First-principles data

| Crystal | Symmetry | System | Method | Remark | Result | experimental value |
|---|---|---|---|---|---|---|
| D03 Fe₃Si | - | - | PBE | - | unit-cell edge length a 5.605 Å; crystallographic density Dx 7.377 g/cm^3; mean nearest-neighbour distance 2.427 Å; shortest interatomic distance 2.427 Å | a = 5.64 Å, density = 7.191 g/cm³ (single crystal, 293 K) |
| Ag₂PdSn | Pmn2₁, No. 31 | - | PET-MAD-S 1.6 (machine-learned potential) | without LO-TO splitting | maximum zone-center phonon frequency (no LO-TO splitting) 165 cm-1 | - |
| cubic SrF₂ | - | (111) facet, slab thickness = 13.2 Å | HSE06@PBE | - | computed minimum direct energy gap 8.488 eV | - |
| ordered Ge₁.₅Si₁.₅N₄ | R3̄m, No. 166 | - | SevenNet-0 (machine-learned potential) | - | single-crystal elastic constant C44 134.8 GPa | - |